First-principles data

We ran LDA on r²SCAN+rVV10 geometries on a ferroelectric o-phase (Pca21) ZrO2 (111) layer between two grounded Ru (0001) contacts (6 cation planes thick, hcp Ru strained to fit the film, abrupt single-domain model, polarization counted from cubic fluorite, with 1/2 H added for each outermost cation at its top interface, polarized away from the top interface) (remark: not checked against measurements) and found that its electric field across the film thickness (negative when opposing the polarisation) is 1.0 MV/cm.
We ran PBEsol on r²SCAN+rVV10 geometries on a ferroelectric o-phase (Pca21) Hf0.5Zr0.5O2 (001) layer between two grounded Mo (110) contacts (t = 8 cation layers, ordered alloy, bcc Mo strained to film, monodomain, abrupt interfaces, P = 0 for cubic fluorite, +1/2 N per outermost cation at top interface, P up (toward top)) (remark: not checked against measurements) and found that its electric field across the film thickness (negative when opposing the polarisation) is 0.8 MV/cm.
When a shorted metal-ferroelectric-metal structure of Pca2_1 ZrO2(001) with Ti-terminated TiN(111) as top and bottom electrodes (8 cation planes thick, rock-salt TiN strained to fit the film, abrupt single-domain model, polarization counted from cubic fluorite, with 1/2 O added and 1/2 H added for each outermost cation at its top interface, polarized toward the top interface) is calculated with RPBE on r²SCAN+rVV10 geometries (remark: not checked against measurements), the electric field across the film thickness (negative when opposing the polarisation) is -0.8 MV/cm.
When a shorted metal-ferroelectric-metal structure of Pca2_1 Hf0.5Zr0.5O2(001) with N-terminated TiN(111) as top and bottom electrodes (8 cation layers thick, ordered alloy, rock-salt TiN strained to match the film, abrupt interfaces, single domain, polarization referenced to cubic fluorite, 1/2 extra H per outermost cation at the top interface, polarization pointing away from that interface) is calculated with RPBE on r²SCAN+rVV10 geometries (remark: not checked against measurements; an electrode reconstructed), the electric field across the film thickness (negative when opposing the polarisation) is 12.6 MV/cm.